Computed values

Calculations on Ti5Si4 [P41212] with r2SCAN meta-GGA yield a Ti RMS displacement per axis at 298 K of 0.064 Å and a Si RMS displacement per axis at 298 K of 0.066 Å.
Calculations on Cs2RuO4 [Pnma] with r2SCAN meta-GGA yield a Cs RMS displacement per axis at 298 K of 0.159 Å, a Ru RMS displacement per axis at 298 K of 0.129 Å and an O RMS displacement per axis at 298 K of 0.192 Å.
Calculations on K2LiTiAs2 [Ibam] with r²SCAN+rVV10 yield a K RMS displacement per axis at 298 K of 0.136 Å, a Li RMS displacement per axis at 298 K of 0.137 Å, a Ti RMS displacement per axis at 298 K of 0.094 Å and an As RMS displacement per axis at 298 K of 0.105 Å.
Calculations on Zr2Al4C5 [R-3m] with r2SCAN meta-GGA yield a Zr RMS displacement per axis at 298 K of 0.053 Å, an Al RMS displacement per axis at 298 K of 0.062 Å and a C RMS displacement per axis at 298 K of 0.061 Å.
Calculations on CuLuS2 [P3m1] with r2SCAN meta-GGA yield a Lu RMS displacement per axis at 298 K of 0.083 Å, a Cu RMS displacement per axis at 298 K of 0.115 Å and a S RMS displacement per axis at 298 K of 0.083 Å.
With r2SCAN meta-GGA, we obtain for NbS [P-6m2] a Nb RMS displacement per axis at 298 K of 0.059 Å and a S RMS displacement per axis at 298 K of 0.062 Å.
Calculations on BiBa4SbO [I4mm] with r²SCAN+rVV10 yield a Ba RMS displacement per axis at 298 K of 0.119 Å, a Bi RMS displacement per axis at 298 K of 0.113 Å, a Sb RMS displacement per axis at 298 K of 0.107 Å and an O RMS displacement per axis at 298 K of 0.117 Å.
With r²SCAN+rVV10, we obtain for GeSb2Te4 [R3m] a Ge RMS displacement per axis at 298 K of 0.123 Å, a Sb RMS displacement per axis at 298 K of 0.124 Å and a Te RMS displacement per axis at 298 K of 0.111 Å.